Ga2InN3 [P3m1], (0001) biaxial strain, ε = +1.2% by GFN1-xTB (tight binding) → volume per atom 14 A^3/atom
RhTiLiGe [F-43m], lattice fixed to that of LiHfRhGe by r2SCAN → calculated Eg 1.2 eV